DFT results

* alpha-quartz SiO2 (P3221), N on O's site next to P on Si's site, charge 0, C1 symmetry, local vibrational mode: the highest of 3, shared by the defect's P and N: HSE06 at r2SCAN's lattice (remark: its lab check passed, but had no case like this) harmonic wavenumber 1424 cm-1
* Si, substitutional N impurity paired with a substitutional Te impurity (N_Si–Te_Si), charge +1, C3v symmetry, local vibrational mode: the only one, 2-fold degenerate: HSE06 at r2SCAN's lattice harmonic wavenumber (64-site cell, one k-point) 698 cm-1